Calculated properties

* BaAgAu2 (R-3m): r²SCAN cell volume per atom 26.5 Å³/atom
* LaPdSn3 (Cmmm): r²SCAN cell volume per atom 26.0 Å³/atom